Simulation summary

zinc-blende ZnS by r2SCAN meta-GGA → cohesive energy 3.19 eV per atom; vs experiment: cohesive energy 609 kJ/mol (zinc blende)